{"compound": "zirconium(IV) sulfide", "space_group": "P63/mmc, No. 194", "method": "r²SCAN+rVV10", "mean atomic volume [Å³ per atom]": 25.0}
{"compound": "Mg3WPd12", "space_group": "P4/mmm, No. 123", "method": "DFT (r2SCAN)", "imaginary part of the interband dielectric function at 0.5 eV": 85, "imaginary part of the interband dielectric function at 0.75 eV": 68, "imaginary part of the interband dielectric function at 1 eV": 53, "imaginary part of the interband dielectric function at 1.25 eV": 40, "imaginary part of the interband dielectric function at 1.5 eV": 40, "imaginary part of the interband dielectric function at 2 eV": 23}
{"compound": "Li6Ag5Zn", "space_group": "C2/m", "method": "DFT (r2SCAN)", "reflectance at 450 nm [%]": 82, "reflectance at 550 nm [%]": 83, "reflectance at 633 nm [%]": 86, "reflectance at 650 nm [%]": 87}
{"compound": "RbAg3Cd(CN)6", "space_group": "P312, No. 149", "method": "DFT (r2SCAN)", "energy above the hull (EAH) [meV atom⁻¹]": 313, "E_coh per atom [eV atom⁻¹]": 4.78, "crystal density [g cm⁻³]": 3.14}